First-principles data

Within DFT (PBEsol), a neutral Zn vacancy in Ir2Zn2Ga (P4/mbm) (30-atom cell, from the pure elements) is found to have a defect formation energy of 1.7 eV.

Within DFT (r2SCAN), the intermetallic CaMgAgGa(110) surface (No. 216) (film thickness 4.9 Å) is found to have a surface energy of 0.6 J/m².

BaGeAs (No. 187) was studied in MACE-MPA-0 (machine-learned potential), where its lowest optical phonon at the zone centre (negative if imaginary) equals 48.99 cm⁻¹.

Within DFT (PBEsol), the SrAuSbTe$_{3}$(010) surface (No. 11) (film thickness 8.8 Å) is found to have an ionization potential of 4.6 eV.